Computed values

Crystal & Theory & Remark & Result \\
\hline
cubic Xe(100) on orthorhombic P(010) & r2SCAN+rVV10 with HSE06 band edges & - & VBM of Xe relative to P -3.36 eV; CBM of Xe relative to P 3.22 eV \\
trigonal AgScSe2(10-12) covered by cubic Ta(111) & r2SCAN+rVV10 & this method failed a lab check: work of separation & work of separation W_sep 2.37 J/m2 \\
rhombohedral NaInSe2(10-14) on orthorhombic Sb2Se3(100), fit 2 & r2SCAN+rVV10 with HSE06 band edges & - & VBM of NaInSe2 relative to Sb2Se3 -0.169 eV; CBM of NaInSe2 relative to Sb2Se3 0.272 eV \\
orthorhombic V2MoO8(100) on cubic Si(111), fit 3 & r2SCAN+rVV10 with HSE06 band edges & - & VBM of V2MoO8 relative to Si -1.24 eV; CBM of V2MoO8 relative to Si -0.407 eV \\